CsTlHgTe2 in P2/c by r²SCAN+rVV10 → principal EFG component Vzz at the Te site 46.4 ×10²¹ V/m², electric field gradient asymmetry η at the tellurium nucleus 0.34
C18H10Cl2 in P-1, triclinic by r²SCAN+rVV10 → electron effective mass mn* (density of states) 5.5 m0, effective density of states at the conduction band edge at 300 K 3.2e+20 per cm³, energy difference between the first and second conduction bands 0.08 eV, effective mass of holes 4.0 m0, hole DOS effective mass 3.4 m0, effective density of states for holes at T = 300 K 1.6e+20 per cm³
SrGeVO5 in C2/c, monoclinic by hybrid DFT (HSE06) → largest sphere-integrated V moment magnitude 0.79 μB
C7H5O2Cl in P21, monoclinic by r²SCAN+rVV10 shifted to the HSE06 gap → static refractive index n(0) 1.85, high-frequency relative permittivity 3.41, refractive index n (λ = 589 nm) 1.92, birefringence Δn at long wavelengths 0.459, Δn at 589 nm 0.529, Abbe coefficient 14
ScBiS3 in P21/m, monoclinic by r²SCAN+rVV10 → energy above the hull (EAH) 50 meV/atom, cohesion energy 4.48 eV per atom, calculated density 4.63 g/cc, formation energy per atom including spin-orbit coupling -1.221 eV per atom
C8H8Br2F2 in P21/c, monoclinic by r²SCAN+rVV10 → number of 2p electrons per carbon atom in filled states 2.7, occupied C 2p band center relative to the valence band maximum -4.13 eV, number of 1s electrons per hydrogen atom in filled states 0.7, occupied H 1s band center relative to the valence band maximum -4.64 eV, number of 4p electrons per bromine atom in filled states 5.1, occupied Br 4p band center relative to the valence band maximum -1.63 eV
CsTlSeO4 in I-4 by r²SCAN+rVV10 → energy above the hull (EAH) 107 meV/atom, cohesion energy 3.63 eV per atom, calculated density 4.20 g/cc, formation energy per atom including spin-orbit coupling -1.143 eV per atom
VZrTe4 in P2/m, monoclinic by r²SCAN+rVV10 → magnetic moment at the V site 1.77 μB